Computed values

compound	symmetry	system	theory	remark	result
tetragonal BaTiO3	P4mm, no. 99	interstitial Ru atom, using elemental reference phases for the atomic chemical potentials	r²SCAN with HSE06 band edges	the perfect host is probably unstable at 0 K; a lower state may be missing; not checked against measurements	defect formation energy E^f for a mid-gap Fermi level 3.65 eV; ground-state defect charge for EF − EV = Eg/2 3 e
β-Ga2O3	C2/m, no. 12	Al atom occupying a Ga lattice site, Wyckoff letter i, multiplicity 4, first shell of 4 O, mean neighbour distance 1.85 Å, atoms exchanged with the pure elements	rev-vdW-DF2 with HSE06 band edges	not checked against measurements	defect formation energy E^f for a mid-gap Fermi level -2.88 eV; ground-state defect charge for EF − EV = Eg/2 0.00 e
2-atom Cu cluster adsorbed on H-passivated Si(100)-2×1, one H bonded to every dimer atom	-	before reaction with the surface	r²SCAN+rVV10	this method missed its lab check; an atom lies within the surface	energy of the heaped or upright form less the flat-lying form 0.26 eV
SiH3Cl(ads) → SiH2Cl(ads) + H(ads) on MoSi2(112) (tetragonal, Si termination, F precoverage 14.5 nm⁻²)	-	1.24 nm² surface supercell	optB88-vdW//rev-vdW-DF2	the same calculation in rev-vdW-DF2 missed its lab check on clean surfaces' barriers; the surface itself rearranges; the layer has a lower arrangement that the search missed; the layer rearranges into a higher form than its reference, and a lower one may exist; may include a further rebuilding of the surface	intrinsic activation energy of the surface step, from the adsorbed reactant 1.44 eV